First-principles data

Cu2GeO2 in C2/c was studied in MACE-MPA-0 (machine-learned potential), where its enthalpy of formation equals -0.77 eV/atom.
Within DFT-PBEsol, orthorhombic perovskite AlO3Sc (under uniaxial strain of -3% in the [001] direction) (remark: doubtful: the differences between the cells may be largely numerical noise or rounding) is found to have a hole effective mass mh* harmonically averaged over directions of 1.132 m_e.